Rb2MnFeBr6 [C2/m, #12]
functional: HSE06
maximum absolute local magnetic moment on Mn (atomic-sphere integration): 4.51 Bohr magnetons
maximum absolute local magnetic moment on Fe (atomic-sphere integration): 3.60 Bohr magnetons

Cu5PdCl12 [P-1, #2]
functional: HSE06
maximum absolute local magnetic moment on Cu (atomic-sphere integration): 0.65 Bohr magnetons
maximum absolute local magnetic moment on Cl (atomic-sphere integration): 0.15 Bohr magnetons

C10H12CuN2O8S2 [P2_1/c, #14]
functional: HSE06
maximum absolute local magnetic moment on Cu (atomic-sphere integration): 0.75 Bohr magnetons

CuNiO2 [C2/m, #12]
functional: HSE06
maximum absolute local magnetic moment on Ni (atomic-sphere integration): 1.68 Bohr magnetons
maximum absolute local magnetic moment on Cu (atomic-sphere integration): 0.69 Bohr magnetons